First-principles data

| Compound | Theory | Remark | Result |
|---|---|---|---|
| HBr* on Mo(110) | rev-vdW-DF2 | - | shortest adsorbate-to-substrate Br–Mo bond distance 2.72 Å; Br–H bond distance in the adsorbate 1.51 Å |
| SiBr2 adsorbed on Si-terminated Mo3Si(110) | rev-vdW-DF2 | some starts fell apart, so it may be short-lived | shortest adsorbate-to-substrate Br–Mo bond distance 2.80 Å; shortest Si_ads–Si_surf distance 2.36 Å; shortest adsorbate-to-substrate Si–Mo bond distance 2.46 Å; d_max(Br-Si) within the adsorbate 2.39 Å |